Calculated properties

At the r2SCAN+rVV10 on rev-vdW-DF2 geometries level, an ordered monolayer of the carboxylic acid C5H10O2 (R-COOH → RCOO* + H*, R = butyl, H* on a surface anion) on adsorbate-free Cu2O(111) (remark: this kind of calculation missed its lab check; a non-stoichiometric surface may be more stable; at one density or more, not every molecule is bonded to the surface; at one density or more, protons moved, so the layer isn't quite the equation's product; at one density or more, includes a rearrangement of the surface) shows a preferred areal density based on per-molecule energy (3.23 versus 4.84) of 3.23 molecules/nm².
At the BEEF-vdW on rev-vdW-DF2 geometries level, an ordered monolayer of the silanetriol C12H25F3O3Si (O-H* + R-Si(OH)3 → O-Si(OH)2R* + H2O, R = 12,12,12-trifluorododecyl) on α-quartz SiO2(0001) slab with a geminal hydroxyl coverage of 9.7 OH/nm² (remark: this kind of calculation missed its lab check; the silanes aren't cross-linked; at one density or more, includes a rearrangement of the surface) shows a preferred areal density based on per-molecule energy (3.25 versus 4.87) of 3.25 molecules/nm².
According to rev-vdW-DF2, an ordered monolayer of the sulfonic acid C4H10O3S (R-SO3H → RSO3* + H*, R = butyl, H* on a surface anion) on pristine (001) facet of monoclinic-phase WO3 (remark: this kind of calculation missed its lab check; at one density or more, protons moved, so the layer isn't quite the equation's product) has a preferred areal density based on per-molecule energy (1.84 versus 3.69) of 1.84 molecules/nm².
According to r2SCAN+rVV10 on rev-vdW-DF2 geometries, an ordered monolayer of the sulfonic acid C18H38O3S (R-SO3H → RSO3* + H*, R = octadecyl, H* on a surface anion) on bare anatase TiO2(101) (remark: this kind of calculation missed its lab check) has a packing density with the lowest energy per molecule among 2.58, 3.45 and 5.17 of 2.58 molecules/nm².
According to optB88-vdW on rev-vdW-DF2 geometries, an ordered monolayer of the thiol C12H26S (R-SH → RS* + ½ H2, R = dodecyl) on bare W(110) (remark: this kind of calculation missed its lab check) has a packing density with the lowest energy per molecule among 3.54, 4.04 and 4.72 of 4.72 molecules/nm².
According to r2SCAN+rVV10 on rev-vdW-DF2 geometries, an ordered monolayer of the thiol C11H25NS (R-SH → RS* + ½ H2, R = 11-aminoundecyl) on adsorbate-free Cu(111) surface (remark: this kind of calculation missed its lab check; without the metal adatoms that real thiolates bind) has a packing density with the lowest energy per molecule among 3.64, 4.55 and 5.21 of 3.64 molecules/nm².
At the BEEF-vdW on rev-vdW-DF2 geometries level, an ordered monolayer of the thiol C4H10S (R-SH → RS* + ½ H2, R = butyl) on adsorbate-free Ag(111) surface (remark: this kind of calculation missed its lab check; without the metal adatoms that real thiolates bind) shows a packing density with the lowest energy per molecule among 3.97, 4.63 and 5.56 of 3.97 molecules/nm².
At the r2SCAN+rVV10 on rev-vdW-DF2 geometries level, an ordered monolayer of the amine C10H6F17N (R-NH2 → RNH2*, R = 1H,1H,2H,2H-perfluorodecyl) on alpha-phase Al2O3 with a clean exposed (0001) plane (remark: this kind of calculation missed its lab check) shows a packing density with the lowest energy per molecule among 2.04, 2.56 and 3.41 of 2.04 molecules/nm².
At the r2SCAN+rVV10 on rev-vdW-DF2 geometries level, an ordered monolayer of the carboxylic acid C5H10O2 (R-COOH → RCOO* + H*, R = butyl, H* on a surface anion) on bare monoclinic HfO2(-111) (remark: this kind of calculation missed its lab check) shows a preferred areal density based on per-molecule energy (2.29 versus 4.58) of 2.29 molecules/nm².
At the r2SCAN+rVV10 on rev-vdW-DF2 geometries level, an ordered monolayer of the thiol C11H24OS (R-SH → RS* + ½ H2, R = 11-hydroxyundecyl) on bare Mo(110) (remark: this kind of calculation missed its lab check) shows a packing density with the lowest energy per molecule among 3.58, 4.09 and 4.77 of 3.58 molecules/nm².
At the optB88-vdW on rev-vdW-DF2 geometries level, an ordered monolayer of the phosphonic acid C8H19O3P (R-PO(OH)2 → RPO3H* + H*, R = octyl, H* on a surface anion) on bare monoclinic ZrO2(-111) (remark: this kind of calculation missed its lab check; at one density or more, a proton has passed between the heads, so the equation gives their average form; at one density or more, protons moved, so the layer isn't quite the equation's product) shows a preferred areal density based on per-molecule energy (2.25 versus 4.51) of 2.25 molecules/nm².
At the r2SCAN+rVV10 on rev-vdW-DF2 geometries level, an ordered monolayer of the phosphonic acid C4H11O3P (R-PO(OH)2 → RPO3H* + ½ H2, R = butyl) on adsorbate-free Ru(0001) surface (remark: this kind of calculation missed its lab check) shows a packing density with the lowest energy per molecule among 3.17, 3.97 and 4.54 of 4.54 molecules/nm².